Computed values

[hybrid DFT (HSE06)] wurtzite gallium nitride, Ca_Ga–Ca_Ga pair, charge -1, spin 1/2, about Cs symmetry, nucleus: N with 2 Ga at 1.91 Å and 2 Ca at 2.24 to 2.29 Å, with the most spin: principal ¹⁴N hyperfine value (smallest in size) = -15.0 MHz, principal ¹⁴N hyperfine value (middle in size) = -15.1 MHz, principal ¹⁴N hyperfine value (largest in size) = 97.2 MHz, core-polarization part of the isotropic ¹⁴N hyperfine coupling = -37.7 MHz
[hybrid DFT (HSE06)] w-aluminum nitride, Ge_Al–Zn_Al pair, charge +1, spin 1/2, about C1 symmetry, nucleus: N with 3 Al at 1.90 Å and 1 Zn at 2.22 Å, with the most spin: principal ¹⁴N hyperfine value (smallest in size) = -11.6 MHz, principal ¹⁴N hyperfine value (middle in size) = -11.6 MHz, principal ¹⁴N hyperfine value (largest in size) = 76.3 MHz, core-polarization part of the isotropic ¹⁴N hyperfine coupling = -29.2 MHz
[hybrid DFT (HSE06)] c-boron nitride, C_B–S_N pair, charge +1, spin 1/2, about C3v symmetry, nucleus: N with 1 C at 1.46 Å and 3 B at 1.56 to 1.61 Å, 1.46 Å from the atom with the most spin, mean of 3 alike: principal ¹⁴N hyperfine value (smallest in size) = 4.47 MHz, principal ¹⁴N hyperfine value (middle in size) = 5.19 MHz, principal ¹⁴N hyperfine value (largest in size) = 6.80 MHz, core-polarization part of the isotropic ¹⁴N hyperfine coupling = 1.04 MHz